First-principles data

Q: What does r2SCAN give for Mn5Fe3Si16 (space group P4/mmm) (wavelength: 633, thickness: 10)?
A: The CIE 1976 colour parameter b* is 2, the CIELAB chroma is 2, the total solar absorptance of a smooth, flat surface is 59 %, the luminous transmittance in daylight (10 nm film) is 31 %, the spectral bandwidth of optical hyperbolicity is 0.00 eV and the 633 nm reflectivity contrast between light polarizations is 15 points.